Task: estimate the hybrid DFT (HSE06) result for a (101)-oriented film of PtIn2 (about 11 Å thick, with Ga for the outermost In) (remark: doubtful).
Answer: density of states N(E) averaged over approximately EF ± 0.2 eV 0.386 states/eV per atom

Q: What does DFT (r2SCAN) give for a v_{V}[0] center in a sheet of VCdI4 (36-atom cell)?
A: The thickness d from the bottommost to the topmost atom is 3.516 angstrom, the average displacement of first-nearest-neighbor atoms away from the defect site is 0.219 angstrom and the greatest distance moved by any host atom is 0.309 angstrom.

Task: estimate the DFT-PBEsol result for hexagonal SrPdSb [P-6m2, no. 187].
Answer: E_f -0.90 eV atom⁻¹

Q: What does HISS give for a Te_{Se} center in cubic BeZn3Se4 [P-43m, no. 215] (1 in 16)?
A: The theoretical max. energy gap near EF is 3.315 eV and the theoretical E_gap (HOMO-LUMO) is 3.315 eV.

Q: What does HSE12 give for the (010) surface of orthorhombic Ag5Cu4 [Fmm2, no. 42] (11.8 Å film)?
A: The vacuum work function is 4.14 eV.

Q: What does DFT (r2SCAN) give for CsAg2Br3 [Cmcm]?
A: The theoretical energy band gap is 2.61 eV.

Q: What does HSE06+D3 give for a nanosheet of monoclinic NbSe2Br2 [C2/m, no. 12] (2 layers) (remark: doubtful)?
A: The directionally averaged hole effective mass (harmonic mean) is 2.867 m₀.

Task: estimate the DFT (LDA) result for a P_{As} center (site 2 of 4) in rhombohedral InGa2Al3As6 [R3, no. 146] (1 in 24).
Answer: substitution energy E_sub -0.20 eV

Task: estimate the DFT (LDA) result for the (100) surface of tetragonal CaBiO2I [I4mm, no. 107] (6.0 Å film).
Answer: conduction band minimum below the vacuum level 4.06 eV

Task: estimate the DFT (LDA) result for Hf3TaS2Te5Se [Pm].
Answer: theoretical energy band gap 0.00 eV

Task: estimate the hybrid DFT (HSE06) result for a neutral Y-on-Ag antisite in YAgSnTe3 [P21/m] (24-atom cell).
Answer: theoretical max. energy gap near EF 0.612 eV and theoretical E_gap (HOMO-LUMO) 0.000 eV

Q: What does BEEF-vdW give for orthorhombic Y3Co [Pnma, no. 62] (remark: doubtful: it includes the strain energy of another functional's geometry)?
A: The E_f is -0.14 eV atom⁻¹.

Task: estimate the hybrid DFT (HSE06) result for the (100) surface of tetragonal Cs4RuO4 [I4/m, no. 87] (4.3 Å film) (remark: not the ground state).
Answer: specific surface energy 0.28 J/m^2

Task: estimate the DFT (LDA) result for the (010) surface of orthorhombic InAlBP3 [Imm2, no. 44] (9.2 Å film) (remark: doubtful: it includes the strain energy of another functional's geometry).
Answer: specific surface energy 0.88 J/m^2

Q: What does PET-OMat-S (machine-learned potential) give for a Mn_{Cu} center (site 1 of 4) in monoclinic Mg3Cu8In [Cm, no. 8] (1 in 24)?
A: The substitution energy E_sub is 0.51 eV.

Q: What does DD-r2SCANH give for a vanadium dopant on a zirconium site in triclinic ZrBr2I2 [P-1, no. 2] (1 in 6) (remark: doubtful)?
A: The theoretical max. energy gap near EF is 2.148 eV.